Simulation summary

With HSE06, we obtain for monoclinic NaGaAs [C2/m] (-3% equibiaxial strain in (001)) a lattice constant a of 9.471 Å, a lattice constant b of 3.890 Å, a lattice constant c of 7.477 Å, a density of 4.096 g/cm³, a mean distance to the nearest neighbour of 2.615 Å and a shortest distance from As to its first shell of neighbours of 2.495 Å.
Calculations on CuCrO2 [Cmcm] (+1.5% uniaxial strain along [100]) with PBEsol yield a lattice constant a of 3.002 Å, a lattice constant b of 4.911 Å, a lattice constant c of 11.45 Å, a density of 5.805 g/cm³, a mean distance to the nearest neighbour of 1.867 Å and a shortest distance from Cu to its first shell of neighbours of 1.833 Å.
With PBEsol, we obtain for tetragonal PdSe [P4<sub>2</sub>/mmc] (external pressure of 3 GPa) a lattice constant a of 3.581 Å, a lattice constant c of 6.443 Å, a density of 7.454 g/cm³, a mean distance to the nearest neighbour of 2.408 Å, a shortest distance from Pd to its first shell of neighbours of 2.408 Å and a longest distance from Pd to its first shell of neighbours of 2.408 Å. In the lab, PdSe (P42/m) at ambient pressure shows a density of 7.8 g/cm³.
With r2SCAN, we obtain for hexagonal perovskite Ba<sub>5</sub>Ta<sub>4</sub>O<sub>15</sub> a lattice constant a of 5.799 Å, a lattice constant c of 11.85 Å, a density of 7.941 g/cm³, a mean distance to the nearest neighbour of 2.095 Å, a shortest distance from Ba to its first shell of neighbours of 2.682 Å and a longest distance from Ba to its first shell of neighbours of 3.012 Å. In the lab, it shows a = 5.776, c = 11.82 Å (5H).